Computed values

Formula & Symmetry & Method & Formation energy per atom [eV per atom] \\
\hline
K3Pd4F12 & No. 123 & r2SCAN & -1.98 \\